Formula & Theory & Remark & Result \\
\hline
In₀.₃₁₂₅Al₀.₁₈₇₅Ga₀.₅P/Ge heterojunction, pseudomorphic on Ge(110) & HSE06+SOC & - & valence band offset (In₀.₃₁₂₅Al₀.₁₈₇₅Ga₀.₅P relative to Ge) -1.122 eV; theoretical E_g(In₀.₃₁₂₅Al₀.₁₈₇₅Ga₀.₅P) 2.205 eV; theoretical E_g(Ge) 0.716 eV \\
KNbO₃/Ca₀.₅Ba₀.₅TiO₃ heterojunction, pseudomorphic on SrTiO₃(001) & a dielectric-dependent hybrid+SOC & - & valence band offset (KNbO3 relative to Ca0.5Ba0.5TiO3) -0.214 eV; theoretical E_g(KNbO₃) 2.983 eV; theoretical E_g(Ca0.5Ba0.5TiO3) 3.390 eV \\
β-Al₁.₂₅In₀.₂₅Ga₀.₅O₃/β-Ga₂O₃ heterojunction, pseudomorphic on β-Al₁.₂₅In₀.₂₅Ga₀.₅O₃(2̄01) & a dielectric-dependent hybrid+SOC & this method failed a lab check: barrier for holes & valence band offset (β-Al₁.₂₅In₀.₂₅Ga₀.₅O₃ relative to β-Ga₂O₃) -0.095 eV \\
SrSnO₃/PbHfO₃ heterojunction, pseudomorphic on Sr₀.₅Pb₀.₅Hf₀.₅Sn₀.₅O₃(001) & a dielectric-dependent hybrid+SOC & - & valence band offset (SrSnO₃ relative to PbHfO₃) -1.382 eV; theoretical E_g(SrSnO₃) 4.143 eV; theoretical E_g(PbHfO₃) 3.565 eV \\